First-principles data

RPBE predicts that an ordered alloy with tungsten at a site fraction x = 1/16 on the copper sublattice of Cu (space group No. 225) (neutral Cu15W cell of symmetry Im-3m) has an average lattice constant a (per host unit cell) of 3.704 angstrom.
PBEsol on HSE06 geometries predicts that an Ir-on-Zr substitution (Ir(Zr)) in monoclinic ZrO2 (space group No. 14) (charge -2, spin 1/2, about C1 symmetry, nucleus: Zr with 7 O at 2.05 to 2.22 Å, 3.58 Å from the atom with the most spin) (remark: not checked against measurements; this charge is never the stable one) has a ⁹¹Zr quadrupole coupling constant CQ of -20.0 MHz.
r2SCAN gives interstitially incorporated Mo in amorphous GeSe (charge 0, mean over cells' lowest sites) (remark: this method missed its lab check; a learned potential made the glass) a shortest Mo–X distance (X = any atom) of 2.51 angstrom.
PBEsol ΔSCF on r2SCAN+rVV10 geometries gives a C atom (in C5H5; bonded to H and 2 C, and to Si of the surface) of the adsorbed product of the step Si-H* + CoCp2 → Si-C5H5* + CoH(C5H5) on silicon (100) surface in the 2×1 reconstruction with one hydrogen atom bonded to each dimer atom (coverage 0.85 per nm²) (remark: not checked against measurements; the product may have lower forms) a C 1s core-level shift with respect to C bound to 4 H atoms in gaseous CH4 of -1.71 eV.